DFT results

## orthorhombic rubidium scandium fluoride (RbSc₃F₁₀) (Pmma), (001) face, terminated by half a plane of Sc over Rb
r2SCAN results
E_surf: 0.4 J m⁻²

## orthorhombic Ba₅Si₂N₆ (P2₁2₁2₁), Tb_{Ba} defect, 4a site (0.17, 0.74, 0.23), in equilibrium with the host's decomposition products
r2SCAN with HSE06 band edges results
remark: further charges may be stable
formation energy (charge +1, Fermi level at VBM): -0.66 eV
formation energy (charge -1, Fermi level at VBM): 4.36 eV

## tetragonal IrIn₃ intermetallic (P4₂/mnm), (001) face, terminated by In over IrIn
r2SCAN results
change in distance of the outermost In atoms from the slab midplane on relaxation: -0.09 Å

## Sr5Mo2N7 (P-1), N vacancy, site 2i at 0.47 0.35 0.42
r2SCAN with HSE06 band edges results
remark: further charges may be stable
0–0 transition energy for hole capture starting from charge state 0: 1.50 eV
d_FC (hole capture, initial charge state 0): 0.46 eV
⟨ħω⟩ (h⁺ capture, initial q = 0): 72 meV
lower bound on the HR factor for hole capture at charge 0: 6.3
classical energy barrier for hole capture by multiphonon emission at charge 0: 0.59 eV
peak emission energy E_em for hole capture at charge 0 (if radiative): 1.04 eV

## kyanite-type Al₂GeO₅, Alᵢ defect, under the most favorable growth conditions for the defect
r2SCAN with HSE06 band edges results
remark: further charges may be stable
formation energy (charge +3, Fermi level at VBM): -5.20 eV
formation energy (charge +2, Fermi level at VBM): -2.52 eV
formation energy (charge +1, Fermi level at VBM): 1.21 eV
formation energy (charge 0, Fermi level at VBM): 7.17 eV

## Sc2Ni (Fd-3m), (110) surface, ending in Sc3Ni2 over Ni
r2SCAN results
workfunction: 3.1 eV

## tetragonal barium telluride (BaTe₂) (I4/mcm), Br_{Te} defect, under the most favorable growth conditions for the defect
r2SCAN+rVV10 with HSE06 band edges results
defect formation energy at mid-gap: 0.96 eV

## M'-type LuTaO₄, Zr_{Lu} defect
r2SCAN with HSE06 band edges results
unpaired-electron count n_unp at a net charge of +1: 0.00
unpaired-electron count n_unp at a net charge of 0: 1
unpaired-electron count n_unp at a net charge of -1: 0.00